DFT results

With RPBE//r2SCAN+rVV10, we obtain for the etch step (*O)SiF3 + HF(g) + H2O(g) → *OH + H2O(g) + SiF4(g) (HF breaking the last Si-O back bond, with H2O as the proton's relay; once the site has reacted with 1 HF) on amorphous SiO2 surface with 4.1 fluorine atoms per square nanometer (scission of the 1.61 Å bond at the Si with starting bonds Si-F 1.56, 1.57, 1.57 Å and Si-O 1.61 Å, in-plane cell area 1.45 nm²) (remark: r2SCAN+rVV10 missed its lab check on barriers; one patch of a glass that a learned potential made; one site of one small amorphous model; the saddle may be that of another motion; the surface is metastable, as it has a lower form) an intrinsic activation barrier (referenced to the adsorbed reactants) of 0.50 eV, a transition-state energy relative to the separated reactants of 0.36 eV, a reverse activation energy relative to the adsorbed products of 1.04 eV and a max(E_later − E_earlier) over all pairs of states on the reaction pathway, desorption included of 0.50 eV.